Computed values

When P on N's site next to interstitial Be in wurtzite GaN in P63mc (charge +1, spin 1/2, about Cs symmetry, nucleus: N with 4 Ga at 1.93 to 1.95 Å, 2.89 Å from the atom with the most spin) is calculated with r2SCAN on HSE06 geometries (remark: this charge is never the stable one; in a test radical the isotropic part was over 25% off the all-electron value), the isotropic ¹⁴N hfcc is 49.1 MHz and the ¹⁴N anisotropic hyperfine constant b (A∥ = a + 2b) is 2.97 MHz.

When a regular Al-O bond near the interface of amorphous Al2O3 on amorphous SiO2 (0.1 Å into the amorphous Al2O3 from interface 2, total charge 0, reaction: Al-O + H2 → Al-H + H-O) is calculated with DFT-r2SCAN (remark: one path at one site in one model; the bonds that change differ from those named; more than one step, with one saddle converged; not checked against measurements), the forward reaction barrier is 1.97 eV and the reverse activation energy is 1.10 eV.

We ran HSE06 on r2SCAN geometries on an O atom (bonded to 2 In and 2 Zn; 2.71 Å from the defect) at an O vacancy holding two H (charge 0; as two H on metals; the missing O was bonded to 3 In and 1 Zn; nearest metals In at 2.0 Å, In at 2.1 Å, In at 2.4 Å, Zn at 2.7 Å and In at 3.3 Å) in amorphous indium zinc oxide with an atomic In:Zn ratio of 2:1 (remark: such values missed their lab check; a learned potential made the glass) and found that its C_Q (e²qQ/h) of ¹⁷O is -2.26 MHz.

When a Ga atom (with a share of the trapped electrons; neighbours O at 1.86, 1.98 and 1.99 Å; nearest metal Zn at 2.36 Å; 3.17 Å from the defect) at interstitial H (charge -1; as a hydroxyl; nearest metals Zn at 2.2 Å, Ga at 2.2 Å, In at 2.7 Å, Zn at 2.8 Å and Ga at 3.1 Å) in In-Ga-Zn oxide (amorphous, 1:2:1 metal atomic ratio) is calculated with DFT-r2SCAN (remark: a learned potential made the glass; metals trap two of the electrons, and in HSE06 such forms are almost never as stable as charge +1), the defect-induced increase in the s-electron population of the atom's sphere is 0.16.

We ran HISS on N on O's site with added H near the interface of amorphous Al2O3 on amorphous InGaZnO4 (2.7 Å into the amorphous Al2O3 from interface 1) (remark: one site in one model; includes a wider rearrangement of the stack; not checked against measurements) and found that its E_bind of H (isolated-atom reference, positive = stable against loss of the atom), same charge +1 with and without the atom is 3.56 eV, its E_bind of H (isolated-atom reference, positive = stable against loss of the atom), same charge 0 with and without the atom is 4.45 eV and its binding energy Eb referenced to an isolated H atom, positive for a bound state, for the Fermi level at the conduction band minimum of amorphous InGaZnO₄ is 2.78 eV.

We ran harmonic transition-state theory on optB88-vdW//rev-vdW-DF2 on the elementary step Ru(cyclo[C(CH₂CH₃)CCHCHCH])(ads) → Ru(ads) + cyclo[C(CH₂CH₃)CCHCHCH](ads) on the Ru(101̄5) surface (remark: the same calculation in rev-vdW-DF2 missed its lab check on barriers; an adsorbate's ring lies on the surface, and has nearly left its metal; no saddle, and the path may rise further) and found that its base-10 logarithm of the forward reaction rate constant in s⁻¹ at 200 °C is 5.8, its base-10 logarithm of the forward reaction rate constant in s⁻¹ at 300 °C is 7.1 and its base-10 logarithm of the forward reaction rate constant in s⁻¹ at 400 °C is 8.0.

We ran DFT-r2SCAN on the Nb_Al defect in α-alumina in R3̄c (μ_tot(q = +1) = 1 μB, μ_tot(q = 0) = 2 μB) (remark: such barriers missed their lab check, and real ones can be far lower) and found that its ΔEb for electron capture, q = +1 (classical, from potential energy curves along the configuration coordinate) is 0.85 eV, its Marcus activation energy for electron capture by the defect in charge state +1 is 0.88 eV and its Marcus hole-capture barrier, q = 0 is 1.76 eV.

When an interstitial O₂ molecule in amorphous In-Ga-Zn oxide (In:Ga:Zn = 2:1:2) (mean over sites next to voids) is calculated with HISS (remark: a learned potential made the glass; not checked against measurements; it may sooner change its charge at most sites; a lower hop is often missed; one hop doesn't show how mobile it is; the sites that gave a value needn't be typical), the lowest single-jump migration energy Em of O₂ (charge 0) is 1.35 eV.

We ran DFT-PBEsol on polar orthorhombic (Pca21) ZrO2 ((101) film at +1% biaxial strain, uniform polarization reversal with the polar and spacer layers swapping roles) (remark: not checked against measurements) and found that its ferroelectric polarization Ps along c, half of the total reversal 2P_s is 51.7 μC/cm².

When an In atom (bonded to 6 O; 3.21 Å from the defect) at an O vacancy holding two H (charge 0; as two H on metals; the missing O was bonded to 2 In and 1 Ga; nearest metals Ga at 2.0 Å, In at 2.0 Å, In at 2.2 Å, Ga at 3.2 Å and Ga at 3.4 Å) in In-Ga-Zn oxide (amorphous, 3:2:1 metal atomic ratio) is calculated with DFT-r2SCAN (remark: not checked against measurements; a learned potential made the glass; with the core hole its sign may differ), the ΔEB(In 1s, initial state) with respect to the pristine-film In average is -0.46 eV and the initial-state ΔBE(In 1s) vs. the same atom without the defect is -0.06 eV.

We ran DFT-PBEsol on trinickel aluminide in Pm3̄m (Cu3Au-type (L1_2), tensile loading in the [100] direction, zero transverse and shear stresses) and found that its magnetic moment per 4-atom cell at 0% tensile strain is 0.72 μ_B, its magnetic moment per 4-atom cell at 1% tensile strain is 0.72 μ_B, its magnetic moment per 4-atom cell at 2.5% tensile strain is 0.70 μ_B, its magnetic moment per 4-atom cell at 5% tensile strain is 0.64 μ_B, its magnetic moment per 4-atom cell at 7.5% tensile strain is 0.56 μ_B and its magnetic moment per 4-atom cell at 10% tensile strain is 0.46 μ_B.

When Zn₂SnO₄ (P₄₁₂₂):Ti_Zn 6.25%, 1.5×10²¹ cm⁻³ (uncharged dopants in a regular array, each next to 6 oxygen atoms, r2SCAN lattice as before doping, point symmetry 2 at the dopant, SOC ignored) is calculated with HSE06 on r2SCAN geometries (remark: not checked against measurements; one dopant per cell can't show mixed charge states), the ratio of free-electron concentration to dopant concentration is 1.

When Ti in place of an interfacial Al atom in the NiAl(110)/Ru(0001) coincidence cell (0.93 nm² of interface per solute atom, supercell with 8:15 surface cells, rotation angle 30°, in-plane strains in Ru of -0.2% and -2.2%) is calculated with DFT-r2SCAN (remark: not checked against measurements; an idealized interface, with no sites tried inside the Ru), the E_seg,min (from a substitutional site in bulk NiAl, negative if bound) is -0.37 eV.

When an O atom (bonded to 3 In and 1 Ga; 3.34 Å from the defect) at interstitial H (charge +1; as a hydroxyl; nearest metals In at 2.6 Å, In at 2.6 Å, In at 3.0 Å, In at 3.4 Å and In at 3.4 Å) in amorphous indium gallium oxide with an atomic In:Ga ratio of 1:1 is calculated with LAK on r2SCAN geometries (remark: such values missed their lab check; a learned potential made the glass; the sign means little, as η is near 1), the C_Q (e²qQ/h) of ¹⁷O is 2.33 MHz.

We ran rev-vdW-DF2 on an ordered monolayer of the amine C4H11N (R-NH2 → RNH2*, R = butyl) on bare Ir(111) surface (1-molecule cell, 3.93 molecules/nm²) (remark: this kind of calculation missed its lab check; such changes were mostly too negative) and found that its work-function modification Δϕ due to the coating is -3.10 eV.

We ran r2SCAN+rVV10 with HSE06 band edges on the C_Se defect in antimonselite (antimony selenide) (Wyckoff 4c, CN = 3 (Sb), d_avg = 2.87 Å) and found that its zero-phonon line for hole capture in charge state +1 is 0.72 eV, its relaxation energy for hole capture in charge state +1 is 0.30 eV, its average phonon energy for hole capture in charge state +1 is 48 meV, its classical barrier for nonradiative hole capture in charge state +1 is 0.15 eV and its full width at half maximum of the emission band at 300 K for hole capture at charge +1 is 0.33 eV.

We ran DFT (LDA) on beryllium- and germanium-codoped wurtzite GaN, with 25% and 25% of cation sites occupied, respectively (stress-free, Ga₂₄Be₁₂Ge₁₂N₄₈ SQS supercell, one configuration) (remark: not checked against measurements) and found that its √(C33^D/ρ) is 8.58 km/s.

When interstitial H in amorphous In-Ga-Zn oxide (In:Ga:Zn = 1:1:2) (mean over 6 sites with 2 Zn around the site) is calculated with DFT-HSE06 (remark: a learned potential made the glass; not checked against measurements; in r2SCAN it would probably ionise first at some sites), the lowest elementary-step migration energy of metal-bound H to another metal, charge -1 is 0.86 eV.

We ran DFT-HSE06 on a three-N-backbonded Si dangling bond plus CH₃ near the interface between Si₃N₄ and the polar faces of GaN (depth 1.0 Å in a-Si₃N₄ from interface 2 with the N face (0001̄) of GaN) (remark: one site in one model; the site was built around H, so may be tight; a lower structure may be missing; not checked against measurements) and found that its passivation reaction energy (negative if exothermic) exchanging atoms with graphite and H2 molecules (Fermi level at mid-gap of GaN) is -0.01 eV and its passivation energy ΔE_pass with CH₄ as precursor and 1/2 H₂ as by-product (negative = exothermic), EF at midgap of GaN is 1.36 eV.

We ran DFT-PBEsol on the band of the antisymmetric deformation of CH3 bonded to C (8 modes per cell) at the reacting site after the step O-SiMe3* + [AlMe2(OiPr)]2 → O-Al2Me3(OiPr)2* + SiMe4 (earlier: SiMe3(NMe2) binds at O-H and loses NMe2 as HNMe2) on α-cristobalite SiO2(101) with 4.9 single silanols per nm² (1.6 nm² cell) (remark: such values missed their lab check in r2SCAN+rVV10; the product may have lower forms) and found that its harmonic band position averaged over modes with intensities as weights is 1423 cm-1.

We ran r2SCAN+rVV10 on a top Ni atom (originally bonded to 5 F) carrying 1 NMe2 (the surface has 1 F fewer) on NiF2(110) (1.20 nm² cell) and found that its Bader charge of the Ni atom is 1.36 e, its sum of the Bader charges of the ligands is -0.40 e, its displacement of the Ni atom away from the surface is 0.06 angstrom, its shortest nickel–surface bond length is 2.05 angstrom and its residual coordination number of the Ni atom to the surface is 5.

When the dissociation of adsorbed Si₃H₈ into adsorbed SiH₃SiH₂ and SiH₃ on Si-terminated NiSi₂(111) with 8.7 preadsorbed Cl atoms per nm² (surface cell area 1.15 nm²) is calculated with optB88-vdW//rev-vdW-DF2 (remark: the same calculation in rev-vdW-DF2 missed its lab check on clean surfaces' barriers; the surface itself rearranges; the layer rearranges into a higher form than its reference, and a lower one may exist; an adsorbed state may be short-lived; no saddle, and the path may rise further), the ΔE from the separately adsorbed products to the top of the proposed path is 1.33 eV.

We ran PBEsol on r2SCAN geometries on the recoil ejection of CuCl from the surface of Cl-modified Cu(111) (6.1 Cl nm⁻² added to the bare surface) (kick along the outward normal to the group CuCl as a whole with ligands that it shared with its neighbours, which has 9 Cu-Cu and 2 Cl-Cu bonds to the surface and whose Cu lies 1.86 Å below the highest atom, 0.66 nm² cell at 0 K) (remark: the same calculation in r2SCAN missed its lab check on differences between elements' cohesive energies) and found that its energy cost of removing a neutral CuCl group with both fragment and surface held rigid is 4.95 eV.

We ran r2SCAN + Kubo-Greenwood on PBEsol geometries on cobalt atoms randomly occupying aluminum lattice sites in cobalt aluminide in Pm3̄m (defect site fraction 2.8/100 overall, 6% on Al sites, FM initial guess, static ions, mean over x, y and z, σ = σ_↑ + σ_↓) (remark: spin mixing could raise it; this functional tends to overestimate metals' moments) and found that its residual resistivity ρ0 is 79.7 μΩ-cm and its ratio of residual resistivity ρ0 to defect content is 28 μΩ cm per % of sites.